Calculated properties

[LDA] wurtzite Al0.67Sc0.33N with O on 6.25% of the anion sites and compensating vacancies on 2.08% of the cation sites, stress-free, one quasi-random Al31Sc16N45O3 cell (remark: the same calculation in r2SCAN+rVV10 missed its lab check): kt² = 24.7 %
[CCSD(T)//ωB97X-D3(BJ)] unimolecular decomposition of SnHCl(g) to SnCl(g) and H(g) (remark: not checked against measurements): bond dissociation energy at 0 K = 2.52 eV